Simulation summary

DD-PBE0 on HSE06 geometries predicts that the point defect Sb_La in hexagonal La2O3 (charge +1, spin 1/2, about C3v symmetry, nucleus: La with 7 O at 2.40 to 2.75 Å, 5.65 Å from the atom with the most spin, mean of 3 alike) (remark: this charge is never the stable one) has a N↑ − N↓ in the atom's Voronoi cell of 0.001 electrons.

HSE06 on r2SCAN geometries gives an O atom (bonded to 3 In and 1 Ga; 2.90 Å from the defect) at interstitial H (charge -1; as H on metal; nearest metals In at 1.9 Å, In at 1.9 Å, Ga at 2.3 Å, In at 3.2 Å and Ga at 3.3 Å) in amorphous In-Ga oxide (In:Ga = 2:1) (remark: such values missed their lab check; a learned potential made the glass; usually not the lowest form at this charge) a ¹⁷O C_Q of 1.95 MHz.

RPBE//rev-vdW-DF2 predicts that the reaction CH2CH2I* → C2H4* + I* on Pt(111) (remark: not checked against measurements) has a reaction energy relative to isolated adsorbed species, without coadsorbate interactions of -1.35 eV.

r2SCAN+rVV10 gives the reaction N-H* + MnCp2 → N-Mn(C5H5)* + CpH (first ligand exchange) on β-Si3N4(0001) bearing 6.0 NH2 groups and 6.0 NH groups per nm² (1.50 nm² surface cell) (remark: a bond of the adsorbed molecule has already changed) a zero-point vibrational energy (ZPVE) correction to the adsorption energy of the reactant before it reacts of 0.03 eV.

HISS predicts that the point defect Al_C in 4H-SiC (quasi-cubic (k) C site, total magnetic moment 1 μB for q = +2 and 2 μB for q = +1, metastable configuration for q = +1) (remark: the same atoms are lower as another defect; the spin is unsure; such values missed their lab check) has a photon energy of vertical emission on electron capture at charge +2, if radiative of 1.23 eV, a vertical photoionization energy for electron emission from charge state +1 of 3.18 eV, an E_em for hole capture at q = +1 (vertical, if radiative) of 0.50 eV and a vertical photoionization energy for hole emission from charge state +2 of 2.45 eV.

r2SCAN on r2SCAN+rVV10 geometries gives a surface W atom (bonded to H and 10 W, and to C of the adsorbate; level with the adsorbate-free surface's top heavy atom) beside intact adsorbed benzotriazole on clean (110) surface of tungsten (θ = 0.88 nm⁻²) a Q_Bader of W (ground state) of 0.12 e and a Bader atomic charge q(W) in the core-hole final state, hole charge counted of -0.47 e.

G0W0@ωB97X-D3(BJ)//ωB97X-D3(BJ) gives gaseous SiMe(NHMe) (name: methyl(methylamido)silicon) an E_B of occupied level 7 (numbered from the HOMO, degenerate levels grouped) of 15.2 eV, an E_B of occupied level 8 (numbered from the HOMO, degenerate levels grouped) of 15.7 eV and an E_B of occupied level 9 (numbered from the HOMO, degenerate levels grouped) of 17.4 eV.

HSE06 on r2SCAN geometries gives an O atom (bonded to 2 Ga and 1 Zn; 2.92 Å from the defect) at an O vacancy (charge 0; the missing O was bonded to 4 Zn; nearest metals Zn at 1.6 Å, Zn at 1.8 Å, Zn at 1.8 Å, Zn at 2.9 Å and Zn at 3.1 Å) in amorphous In-Ga-Zn oxide (In:Ga:Zn = 1:3:6) (remark: such values missed their lab check; a learned potential made the glass) a ¹⁷O C_Q of 5.67 MHz.

r2SCAN+rVV10 predicts that RuCp2 adsorbed on bare Ge(111), with adatoms and rest atoms (2×2) (associative (non-dissociative) adsorption at 0.60 nm⁻²) (remark: this method missed its lab check) has an adsorption energy, negative when adsorption is favourable of -0.73 eV.

r2SCAN on r2SCAN+rVV10 geometries predicts that a Mo atom (bonded to 2 O and 2 Cl, and to O of the surface) of intact adsorbed MoO2Cl2 on AlN(0001), with OH on three in four of the top Al atoms and H2O on the rest (coverage 1.00 per nm²) (remark: the slab has an unscreened polarization field; the surface is metastable, as it has a lower form) has a Q_Bader of Mo (ground state) of 2.54 e.

ωB97M-V//ωB97X-D3(BJ) predicts that the gas-phase abstraction Sc(Me-amd)Cp2 + H → Sc(CH3NC(CH2)NCH3)Cp2 + H2 (Me-amd: N,N'-dimethylacetamidinate) (remark: this method missed its lab check on transition metals' reaction enthalpies) has a 298 K reaction enthalpy of -26.4 kJ mol⁻¹, a Gibbs free energy change for the reaction at 100 °C and 1 bar of -29.4 kJ mol⁻¹, a Gibbs free energy change for the reaction at 200 °C and 1 bar of -30.8 kJ mol⁻¹, a Gibbs free energy change for the reaction at 300 °C and 1 bar of -32.5 kJ mol⁻¹ and a Gibbs free energy change for the reaction at 400 °C and 1 bar of -34.3 kJ mol⁻¹.

RPBE on rescaled r2SCAN geometries gives a suspended (0001)-oriented film, 1.39 nm in thickness, of Ti (space group P63/mmc, #194) (6-layer slab at 300 K, current in the [1-100] direction) (remark: not checked against measurements; functionals differ widely on its moments) a ballistic conductance per unit width for a Fermi level shift of -0.2 eV of 10.6 G₀/nm, a ballistic conductance per unit width for a Fermi level shift of -0.1 eV of 9.93 G₀/nm, a ballistic conductance per unit width for a Fermi level shift of +0.1 eV of 13.7 G₀/nm and a ballistic conductance per unit width for a Fermi level shift of +0.2 eV of 17.7 G₀/nm.

r2SCAN+rVV10 predicts that a bilayer of GaSe-type Ga2SSe (S-Ga-Ga-Se from the bottom) on H-MoTe2 in AbA BccB stacking (site letters run upward, cations lowercase and anions uppercase, layers constrained to equal in-plane lattice constants) (remark: not checked against measurements) has a vdW gap d_vdW (atomic plane to atomic plane) of 3.364 Å, a potential step (top vacuum minus bottom vacuum) of 220.5 mV, an in-plane rigid-layer mode frequency of 15.0 cm-1, a rigid-layer breathing mode frequency of 25.2 cm-1 and an electron transfer from the bottom layer to the top layer of 0.54 ×10¹² cm⁻².

LAK on r2SCAN geometries gives an H atom (neighbours Ga at 1.62 Å (which has 4 O), In at 2.07 Å (6 O); nearest O at 2.35 and 2.58 Å) at an O vacancy with one H 3.4 Å away (charge 0; as H on metal; the missing O was bonded to 2 In and 2 Ga; the metals nearest to the vacant site are In at 2.2 Å, In at 2.3 Å, Zn at 2.4 Å, In at 2.7 Å and Ga at 3.2 Å) in amorphous multicomponent oxide with In, Ga and Zn cations in a mole ratio of 2:3:1 (remark: not checked against measurements; a learned potential made the glass; this form is never the stable one in HSE06) an isotropic hyperfine constant A_iso of ¹H of 4.4 MHz, a principal ¹H hyperfine coupling constant of least magnitude of 3.5 MHz, a ¹H hyperfine coupling tensor principal component (intermediate in magnitude) of 3.9 MHz and an A_max(¹H) (hyperfine principal value of largest magnitude) of 5.7 MHz.

r2SCAN+rVV10 gives the reaction Ga(CH3)3(g) → Ga(CH3)2* + CH3* (dissociative adsorption; Ga(CH3)2 goes to the N atom and CH3 to the Ga atom) at two bonded surface atoms (bare Ga and bare N) on bare GaAs(110) surface (1.35 nm² surface cell) (remark: not checked against measurements) an E_rxn (product vs. separated reactants) of -1.85 eV.

HSE06 on r2SCAN geometries gives an O atom (bonded to 1 Ga and 3 Zn; 3.28 Å from the defect) at interstitial H (charge -1; as a hydroxyl; nearest metals Zn at 2.5 Å, Ga at 2.5 Å, Zn at 2.5 Å, Ga at 2.6 Å and Ga at 3.0 Å) in amorphous Ga-Zn oxide (Ga:Zn = 1:1) (remark: such values missed their lab check; a learned potential made the glass; metals trap two of the electrons; includes a lasting rearrangement of the glass) a ¹⁷O C_Q of -1.30 MHz.

optB88-vdW//rev-vdW-DF2 gives SiH3 adsorbed on Si-terminated PtSi(011) (axes b < a < c) precovered with 3.8 CH2CHCH2 per nm² (surface cell area 1.58 nm²) (remark: the same calculation in rev-vdW-DF2 missed its lab check on clean surfaces) a formation energy (reference species: SiH4(g), H2(g)) of -0.69 eV and a shift in adsorption energy vs. the clean surface (positive if weaker) of 0.22 eV.

DFT (PBEsol) gives the band of the Si-O stretch of OH bonded to Si (mixed with the bend of OH bonded to Si; motion of the slab's own bonds; the higher in wavenumber of 2 such; one mode per cell) at the reacting site after the step O-H* + SiMe3(OMe) → O-SiMe2(OMe)* + CH4 on SiO2 (amorphous, surface OH: 4.1 nm⁻²) (cell area 1.5 nm²) (remark: one small patch, and a learned potential made the glass; the product may have lower forms) an avg. bond length (stretching bonds) of 1.606 Å.

ωB97M-V/SMD//B3LYP-D4 gives Si(OH)3-GeH3 + NH4⁺/F⁻ (aqueous Si–Ge cleavage, SiGe cluster model) (associative reaction path, 1 M etchant as a preformed complex, 3 added explicit waters) (remark: this method missed its lab check; the change with temperature is unreliable; ωB97M-V's barriers for Ge and SiGe are far above those from measured etch rates) a ΔG‡ at 80 °C (maximum rise in G from the reactants or any prior minimum) of 43.0 kJ mol⁻¹ and a log10 k (Eyring, per bond, k in s⁻¹, 80 °C, 1 M preassociated etchant) of 6.5.

optB88-vdW//rev-vdW-DF2 predicts that the reaction Al(N(CH3)3)* → Al* + N(CH3)3* on Al/Cu-terminated η2-CuAl(001) (axes b < c < a) (remark: the same calculation in rev-vdW-DF2 missed its lab check) has an activation energy from the adsorbed reactant of 0.71 eV.

rev-vdW-DF2 gives atomic I adsorbed on Si-terminated TaSi2(10-12) precovered with 15.7 F per nm² (1.53 nm² cell) (remark: the surface itself rearranges; the layer rearranges into a lower form than its reference; the layer has a lower arrangement that the search missed; the search may have missed a lower arrangement of the layer; may include a further rebuilding of the surface) a total net Bader charge summed over the adsorbate atoms of -0.36 e, a change in surface work function after adsorption of -0.17 eV and a wavenumber of the stiffest harmonic adsorbate mode of 150 cm-1.

rev-vdW-DF2 gives CH2CHCCH* → CHCHCCH* + H* on Rh(100) (remark: not checked against measurements) a reaction energy relative to isolated adsorbed species, without coadsorbate interactions of -0.12 eV.

r2SCAN ΔSCF on r2SCAN+rVV10 geometries gives a C atom (bonded to H, 2 C and Ru, and to Mo of the surface) of intact adsorbed (2,4-dimethylpentadienyl)(ethylcyclopentadienyl)ruthenium on clean (110) surface of molybdenum (θ = 0.89 nm⁻²) (remark: its lab check passed, but had no case like this; partly dissociated, with a bond stretched by over 18%) a BE(C 1s) relative to the Fermi edge with single-line experimental calibration of 284.80 eV.

DD-PBE0 on HSE06 geometries gives In on Hf's site next to Ta on Hf's site in monoclinic HfO2 (space group P21/c) (charge -1, spin 1/2, about C1 symmetry, nucleus: In with 7 O at 2.11 to 2.41 Å, part of the defect, 3.27 Å from the atom with the most spin) a ¹¹⁵In nuclear quadrupole coupling constant of 78.5 MHz and a N↑ − N↓ in the atom's Voronoi cell of 0.006 electrons.